First-principles data

Calculations on Nb1 Sn2 [I4/mcm] with TM (remark: doubtful: it includes the strain energy of another functional's geometry) yield a relative energy E_rel (reference: Fddd structure) of 35.73 meV per atom.